Computed values

## Cu6SnSb (Fm-3m), on the lattice of Rh6SnSb
TPSS results
electronic DOS in a window of about ±0.2 eV centered on the Fermi energy: 0.291 states/eV per atom

## rhombohedral BaNi₃ intermetallic (No. 166)
r2SCAN+rVV10 results
electronic DOS in a window of about ±0.2 eV centered on the Fermi energy: 0.799 states/eV per atom
⟨v_F⟩: 3.189 10⁵ m/s

## monoclinic VRh intermetallic (No. 10), biaxial ε_∥ = +2%, (001) plane
optB88-vdW results
electronic DOS in a window of about ±0.2 eV centered on the Fermi energy: 0.816 states/eV per atom
strain energy: 13.01 meV atom⁻¹
mean in-plane stress σ_∥ (positive = tensile): 7.276 GPa

## CoNi2Al3 (P-3m1)
DFT (LDA) results
electronic DOS in a window of about ±0.2 eV centered on the Fermi energy: 0.619 states/eV per atom

## tetragonal Pd₂Ni intermetallic (No. 139), +1% axial strain in the [001] direction
vdW-DF-C09 results
electronic DOS in a window of about ±0.2 eV centered on the Fermi energy: 1.565 states/eV per atom
⟨v_F⟩: 2.734 10⁵ m/s
spin polarization ratio near the Fermi energy: -72.32 %
largest on-site spin moment: 0.866 μB

## tetragonal TaZn intermetallic (No. 123)
DFT-HSE06 results
electronic DOS in a window of about ±0.2 eV centered on the Fermi energy: 0.324 states/eV per atom
⟨v_F⟩: 8.205 10⁵ m/s
Hill-averaged shear modulus G_H: 81.51 GPa
Young's modulus E in the Hill approximation: 209.3 GPa
C11: 322.3 GPa
C12: 72.01 GPa

## LaNiO2 (P4/mmm), -1.6% biaxial strain in the (001) plane
DFT (LDA) results
electronic DOS in a window of about ±0.2 eV centered on the Fermi energy: 0.311 states/eV per atom
⟨v_F⟩: 5.040 10⁵ m/s
largest on-site spin moment: 0.000 μB

## cubic Li₃Sn intermetallic (No. 225), at p = 3 GPa
DFT-PBEsol results
electronic DOS in a window of about ±0.2 eV centered on the Fermi energy: 0.295 states/eV per atom
⟨v_F⟩: 8.648 10⁵ m/s

## cubic NbCo₂Cu intermetallic (No. 225)
DFT-PBEsol results
electronic DOS in a window of about ±0.2 eV centered on the Fermi energy: 0.379 states/eV per atom
⟨v_F⟩: 3.481 10⁵ m/s
Hill-averaged shear modulus G_H: 57.56 GPa
Young's modulus E in the Hill approximation: 159.5 GPa
C11: 250.8 GPa
C12: 223.6 GPa

## orthorhombic Ti₃W intermetallic (No. 63)
DFT-HSE06 results
remark: doubtful: it relaxed to a cell whose proportions differ from the given one's by over 8%
electronic DOS in a window of about ±0.2 eV centered on the Fermi energy: 0.739 states/eV per atom

## α-Pt₂Si
r2SCAN+SOC results
electronic DOS in a window of about ±0.2 eV centered on the Fermi energy: 0.257 states/eV per atom
⟨v_F⟩: 9.717 10⁵ m/s

## trigonal HfS₃SeTa (No. 156)
DFT-HSE06 results
electronic DOS in a window of about ±0.2 eV centered on the Fermi energy: 0.339 states/eV per atom

## MgFeNi2C (P4/mmm), -1% uniaxial strain along [100]
PBEsol+SOC results
electronic DOS in a window of about ±0.2 eV centered on the Fermi energy: 0.487 states/eV per atom
largest on-site spin moment: 0.377 μB
largest magnitude of the atomic orbital moment μ_L: 0.035 μB

## hexagonal ScZrNi₄Al₂ intermetallic (No. 187)
DFT-PBEsol results
electronic DOS in a window of about ±0.2 eV centered on the Fermi energy: 0.750 states/eV per atom
Hill-averaged shear modulus G_H: 55.09 GPa
Young's modulus E in the Hill approximation: 146.8 GPa
C11: 229.0 GPa
C12: 117.9 GPa
C13: 103.1 GPa

## CaCuO2 (P4/mmm), +1% biaxial strain in the (100) plane
DFT-r2SCAN results
electronic DOS in a window of about ±0.2 eV centered on the Fermi energy: 0.173 states/eV per atom
⟨v_F⟩: 6.819 10⁵ m/s
strain energy: 1.699 meV atom⁻¹
mean in-plane stress σ_∥ (positive = tensile): 2.276 GPa

## VSb4 (C2/c)
DFT-PBEsol results
electronic DOS in a window of about ±0.2 eV centered on the Fermi energy: 0.546 states/eV per atom
spin polarization ratio near the Fermi energy: -11.57 %
largest on-site spin moment: 0.689 μB